MoV2TiO6 (No. 146) (+2.4% (11-20) biaxial strain, out-of-plane dimension fixed) was studied in r2SCAN+rVV10 (remark: doubtful), where its magnetic moment equals 0.20 μB/atom.

Within PBEsol+D3, Ba3Se2Te (P-3m1) is found to have a formation energy of -1.94 eV/atom.